Simulation summary

Ga₂O₃ in the amorphous phase, Ga atom (bonded to 4 O at 1.84 to 1.90 Å), pristine, quenched model 6 by r2SCAN (remark: such values missed their lab check; a learned potential made the glass) -> nuclear quadrupole coupling constant C_Q of ⁷¹Ga -18.5 MHz, asymmetry parameter η of the electric field gradient tensor 0.73
amorphous ternary oxide containing gallium and zinc in a mole ratio of 2 to 1, Ga atom (bonded to 4 O; 3.31 Å from the defect) at an O vacancy (charge 0; the missing O was bonded to 2 Ga and 1 Zn; nearest metals Ga at 1.5 Å, Ga at 1.6 Å, Zn at 3.3 Å, Ga at 3.3 Å and Ga at 3.5 Å) by LAK on r²SCAN geometries (remark: such values missed their lab check; a learned potential made the glass) -> nuclear quadrupole coupling constant C_Q of ⁷¹Ga -13.1 MHz
amorphous ternary oxide containing indium and gallium in a mole ratio of 1 to 5, Ga atom (bonded to 4 O; 3.30 Å from the defect) at an O vacancy (charge 0; the missing O was bonded to 1 In and 2 Ga; nearest metals Ga at 1.6 Å, Ga at 2.1 Å, In at 2.2 Å, Ga at 3.0 Å and Ga at 3.3 Å) by HSE06 on r²SCAN geometries (remark: such values missed their lab check; a learned potential made the glass) -> nuclear quadrupole coupling constant C_Q of ⁷¹Ga 17.7 MHz
In-Ga-Zn oxide (amorphous, 1:4:1 metal atomic ratio), Ga atom (bonded to 4 O; 3.97 Å from the defect) at an O vacancy (charge +2; the missing O was bonded to 2 Ga and 1 Zn; nearest metals Zn at 2.0 Å, Ga at 2.4 Å, Ga at 3.0 Å, Zn at 3.5 Å and In at 3.6 Å) by HSE06 on r²SCAN geometries (remark: such values missed their lab check; a learned potential made the glass) -> nuclear quadrupole coupling constant C_Q of ⁷¹Ga 24.7 MHz
amorphous ternary oxide containing gallium and zinc in a mole ratio of 5 to 1, Ga atom (bonded to 5 O at 1.90 to 1.96 Å), pristine, quenched model 8 by r2SCAN (remark: such values missed their lab check; a learned potential made the glass) -> nuclear quadrupole coupling constant C_Q of ⁷¹Ga 20.5 MHz, asymmetry parameter η of the electric field gradient tensor 0.43
amorphous ternary oxide containing indium and gallium in a mole ratio of 2 to 1, Ga atom (bonded to 4 O; 3.04 Å from the defect) at interstitial H (charge -1; as H on metal; nearest metals In at 1.8 Å, Ga at 2.5 Å, Ga at 2.8 Å, Ga at 2.9 Å and Ga at 3.0 Å) by LAK on r²SCAN geometries (remark: such values missed their lab check; a learned potential made the glass; usually not the lowest form at this charge; includes a lasting rearrangement of the glass) -> nuclear quadrupole coupling constant C_Q of ⁷¹Ga 22.5 MHz
melt-quenched amorphous InGaZnO₄ (quench rate 3 K/ps), Ga atom (bonded to 4 O; 3.83 Å from the defect) at an O vacancy holding one H (charge -1; as H on metal; the missing O was bonded to 2 In and 1 Zn; nearest metals In at 1.8 Å, In at 1.9 Å, Zn at 2.2 Å, Ga at 3.3 Å and Zn at 3.5 Å) by HSE06 on r²SCAN geometries (remark: such values missed their lab check; a learned potential made the glass; it may ionize in a larger cell; metals trap two of the electrons, and in HSE06 such forms are almost never as stable as charge +1) -> nuclear quadrupole coupling constant C_Q of ⁷¹Ga -27.4 MHz
In-Ga-Zn oxide (amorphous, 2:3:1 metal atomic ratio), Ga atom (bonded to 4 O; 3.92 Å from the defect) at interstitial H (charge -1; as a hydroxyl; nearest metals In at 2.6 Å, In at 2.7 Å, In at 2.7 Å, In at 2.8 Å and In at 2.9 Å) by LAK on r²SCAN geometries (remark: such values missed their lab check; a learned potential made the glass; it may ionize in a larger cell; metals trap two of the electrons, and in HSE06 such forms are almost never as stable as charge +1; includes a lasting rearrangement of the glass) -> nuclear quadrupole coupling constant C_Q of ⁷¹Ga -12.4 MHz
amorphous ternary oxide containing gallium and zinc in a mole ratio of 1 to 2, Ga atom (bonded to 4 O; 2.53 Å from the defect) at interstitial H (charge -1; as a hydroxyl; nearest metals Ga at 2.4 Å, Ga at 2.5 Å, Zn at 2.8 Å, Ga at 2.8 Å and Zn at 3.3 Å) by LAK on r²SCAN geometries (remark: such values missed their lab check; a learned potential made the glass; it may ionize in a larger cell; metals trap two of the electrons, and in HSE06 such forms are almost never as stable as charge +1; includes a lasting rearrangement of the glass) -> nuclear quadrupole coupling constant C_Q of ⁷¹Ga -19.0 MHz
amorphous In-Ga oxide (In:Ga = 1:2), Ga atom (bonded to 5 O; 3.72 Å from the defect) at an O vacancy (charge 0; the missing O was bonded to 2 In and 2 Ga; nearest metals Ga at 1.5 Å, In at 1.8 Å, In at 2.2 Å, Ga at 2.5 Å and Ga at 3.7 Å) by r2SCAN (remark: such values missed their lab check; a learned potential made the glass) -> nuclear quadrupole coupling constant C_Q of ⁷¹Ga -14.8 MHz, asymmetry parameter η of the electric field gradient tensor 0.63
amorphous In-Ga-Zn oxide (In:Ga:Zn = 3:2:1), Ga atom (bonded to 4 O; 2.56 Å from the defect) at interstitial H (charge -1; as a hydroxyl; nearest metals Ga at 2.3 Å, Ga at 2.6 Å, Zn at 2.6 Å, Ga at 2.7 Å and In at 2.9 Å) by HSE06 on r²SCAN geometries (remark: such values missed their lab check; a learned potential made the glass; it may ionize in a larger cell; metals trap two of the electrons, and in HSE06 such forms are almost never as stable as charge +1) -> nuclear quadrupole coupling constant C_Q of ⁷¹Ga -25.5 MHz
amorphous Ga-Zn oxide (Ga:Zn = 1:5), Ga atom (bonded to 4 O; 3.87 Å from the defect) at interstitial H (charge -1; as H on metal; nearest metals Zn at 1.5 Å, Zn at 2.0 Å, Zn at 2.7 Å, Zn at 2.8 Å and Zn at 3.0 Å) by HSE06 on r²SCAN geometries (remark: such values missed their lab check; a learned potential made the glass; usually not the lowest form at this charge; the sign means little, as η is near 1) -> nuclear quadrupole coupling constant C_Q of ⁷¹Ga 14.1 MHz